At the hybrid DFT (HSE06) level, interstitial-type H defect near the boundary of non-crystalline Al2O3 on non-crystalline SiO2 (4.3 Å into the amorphous SiO2 from interface 2, bonded to 1 O at charge +1, bonded to 1 Si at charge -1) (remark: one site in one model; shallow levels aren't counted; its depth differs with its charge) shows a thermodynamically stable charge state with EF at the valence band maximum of amorphous Al2O3 of 1 e and a stable defect charge for the Fermi level at the bottom of the conduction band of amorphous Al2O3 of -1 e.